With PBE0-D3(BJ)//ωB97X-D3(BJ), we obtain for the product complex of the gas-phase ligand exchange ReF6 + Al(C2H5)3 → Re(C2H5)F5 + Al(C2H5)2F (doublet) (remark: not checked against measurements; strong spin-orbit coupling is left out) a ΔH_298 with respect to the isolated reactants of -216.6 kJ/mol.

With r2SCAN-D4//ωB97X-D3(BJ), we obtain for the reactant complex of the gas-phase reaction HfCpCl3 + Si(OH)3(Si(OH)3) → Hf(Si(OH)3)Cl3 + Si(OH)3(cyclo[CHCHCHCHCH]) (singlet; second reactant: a molecular model of an oxygen vacancy, which is an Si-Si bond; surface modeled: silica) (remark: not checked against measurements) a ΔH_298 with respect to the isolated reactants of -93.8 kJ/mol.

Calculations on the post-reaction complex of the ligand exchange MoO2F2 + BCl3 → MoO2ClF + BCl2F in the gas phase (singlet) with ωB97M-V//ωB97X-D3(BJ) (remark: not checked against measurements) yield a ΔH_298 with respect to the isolated reactants of -65.0 kJ/mol.

With r2SCAN-D4//ωB97X-D3(BJ), we obtain for the reactant complex of the gas-phase protolysis Ru(acac)2(CO)2 + H2O2 → Ru(acac)(OOH)(CO)2 + Hacac (singlet; Hacac: acetylacetone (enol), acac: acetylacetonate) (remark: not checked against measurements) a ΔH_298 with respect to the isolated reactants of -42.5 kJ/mol.

Calculations on the reactant complex of the gas-phase protolysis Sc(Me-amd)3 + CH3OH → Sc(Me-amd)2(CH3O) + HMe-amd (singlet; HMe-amd: N,N'-dimethylacetamidine, Me-amd: N,N'-dimethylacetamidinate) with PW6B95-D3(BJ)//ωB97X-D3(BJ) (remark: not checked against measurements) yield a ΔH_298 with respect to the isolated reactants of -50.0 kJ/mol.

With PBE0-D3(BJ)//ωB97X-D3(BJ), we obtain for the product complex of the gas-phase silylation Ni(Me-amd)2 + SiH4 → Ni(Me-amd)(SiH3) + HMe-amd (singlet; HMe-amd: N,N'-dimethylacetamidine, Me-amd: N,N'-dimethylacetamidinate) (remark: not checked against measurements) a ΔH_298 with respect to the isolated reactants of -48.9 kJ/mol.

With r2SCAN-D4//ωB97X-D3(BJ), we obtain for the reactant complex of the gas-phase protolysis W(CH3O)2Cl3 + CH3OH → W(CH3O)3Cl2 + HCl (doublet) (remark: not checked against measurements; strong spin-orbit coupling is left out) a ΔH_298 with respect to the isolated reactants of -93.6 kJ/mol.

Calculations on the post-reaction complex of the gas-phase protolysis Ti(CH3CH(CH3)O)4 + CH3OH → Ti(CH3CH(CH3)O)3(CH3O) + CH3CH(CH3)OH (singlet) with ωB97M-V//ωB97X-D3(BJ) (remark: not checked against measurements) yield a ΔH_298 with respect to the isolated reactants of -42.0 kJ/mol.

Calculations on an intermediate of the gas-phase reaction RuCp2 + Si(OCH3)(OSiH3)3 → Ru(CH3O)Cp + Si(OSiH3)3(cyclo[CHCHCHCHCH]) (singlet, with both the old and the new bonds; second reactant: a molecular model of a methoxy group; surface modeled: silica) with r2SCAN-D4//ωB97X-D3(BJ) (remark: not checked against measurements) yield a ΔH_298 with respect to the isolated reactants of 193.5 kJ/mol.

Calculations on the product complex of the gas-phase abstraction MoH2(EtCp)2 + OH → MoH(EtCp)2 + H2O (doublet) with r2SCAN-D4//ωB97X-D3(BJ) (remark: not checked against measurements) yield a ΔH_298 with respect to the isolated reactants of -226.1 kJ/mol.

With PW6B95-D3(BJ)//ωB97X-D3(BJ), we obtain for the reactant complex of the gas-phase abstraction SiH(N(CH3)2)3 + Br → Si(N(CH3)2)3 + HBr (doublet) (remark: not checked against measurements) a ΔH_298 with respect to the isolated reactants of -64.4 kJ/mol.

Calculations on the gas-phase CoCl2·N2O reactant complex for oxygen transfer giving CoOCl2 + N2 (quartet) with r2SCAN-D4//ωB97X-D3(BJ) (remark: not checked against measurements) yield a ΔH_298 with respect to the isolated reactants of -19.0 kJ/mol.

With ωB97M-V//ωB97X-D3(BJ), we obtain for the reactant complex of the gas-phase abstraction CuCl + GeH3 → Cu + GeH3Cl (doublet) (remark: not checked against measurements) a ΔH_298 with respect to the isolated reactants of -116.3 kJ/mol.

With PBE0-D3(BJ)//ωB97X-D3(BJ), we obtain for the reactant complex of the gas-phase abstraction Rh(EtCp)(cod) + CH3 → Rh(cyclo[C(CHCH3)CHCHCHCH])(cod) + CH4 (doublet; cod: 1,5-cyclooctadiene) (remark: not checked against measurements) a ΔH_298 with respect to the isolated reactants of -3.8 kJ/mol.

With r2SCAN-D4//ωB97X-D3(BJ) (ωB97X-V for some structures), we obtain for an intermediate formed when Co(CH2CHCH2)(CO)3 undergoes gas-phase ligand exchange with TiCl4 to yield CoCl(CO)3 and Ti(CH2CHCH2)Cl3 (singlet, with both the old and the new bonds) (remark: not checked against measurements) a ΔH_298 with respect to the isolated reactants of 49.3 kJ/mol.

Calculations on a silylation intermediate (PtCl2(CO)2 + SiHCl3 → Pt(SiCl3)Cl(CO)2 + HCl, gas phase) (singlet, whose only reacting bonds are the old Pt-Cl and the new Pt-Si) with PBE0-D3(BJ)//ωB97X-D3(BJ) (remark: not checked against measurements) yield a ΔH_298 with respect to the isolated reactants of 32.4 kJ/mol.

With PW6B95-D3(BJ)//ωB97X-D3(BJ), we obtain for the reactant complex of the gas-phase abstraction Ru(cymene)(chd) + CH3 → Ru(cyclo[CH2CHCHCHCHCH])(cymene) + CH4 (doublet; chd: 1,3-cyclohexadiene, cymene: p-cymene) (remark: not checked against measurements) a ΔH_298 with respect to the isolated reactants of -5.4 kJ/mol.

Calculations on the product complex of the gas-phase protolysis TaCp(CO)4 + CH3OH → Ta(CH3O)(CO)4 + CpH (singlet) with PBE0-D3(BJ)//ωB97X-D3(BJ) (remark: not checked against measurements) yield a ΔH_298 with respect to the isolated reactants of 84.8 kJ/mol.

With PW6B95-D3(BJ)//ωB97X-D3(BJ), we obtain for the encounter complex in the gas-phase protolytic reaction of NbF5 with PH3 yielding Nb(PH2)F4 and HF (singlet) (remark: not checked against measurements) a ΔH_298 with respect to the isolated reactants of -47.1 kJ/mol.

With r2SCAN-D4//ωB97X-D3(BJ), we obtain for the encounter complex in the gas-phase protolytic reaction of Ta(CH3)3Cl2 with CH3CH2OH yielding Ta(CH3CH2O)(CH3)3Cl and HCl (singlet) (remark: not checked against measurements) a ΔH_298 with respect to the isolated reactants of -31.2 kJ/mol.

With ωB97M-V//ωB97X-D3(BJ), we obtain for the post-reaction complex of the ligand exchange WH3Br2 + AlH3 → WH4Br + AlH2Br in the gas phase (doublet) (remark: not checked against measurements; strong spin-orbit coupling is left out) a ΔH_298 with respect to the isolated reactants of -190.1 kJ/mol.

With ωB97M-V//ωB97X-D3(BJ), we obtain for the reactant complex of the gas-phase oxidative addition IrCp + HCl → IrHCpCl (triplet) (remark: not checked against measurements; strong spin-orbit coupling is left out) a ΔH_298 with respect to the isolated reactants of -86.6 kJ/mol.

With r2SCAN-D4//ωB97X-D3(BJ), we obtain for the product complex of the gas-phase ligand exchange WBr5 + AlI3 → WBr4I + AlBrI2 (doublet) (remark: not checked against measurements; strong spin-orbit coupling is left out) a ΔH_298 with respect to the isolated reactants of -92.1 kJ/mol.

With PBE0-D3(BJ)//ωB97X-D3(BJ), we obtain for an intermediate of the gas-phase ligand exchange Ru(CH3)Cp(CO)2 + Al(CH3)3 → Ru(CH3)2(CO)2 + Al(CH3)2Cp (singlet, with both the old and the new bonds) (remark: not checked against measurements) a ΔH_298 with respect to the isolated reactants of 34.4 kJ/mol.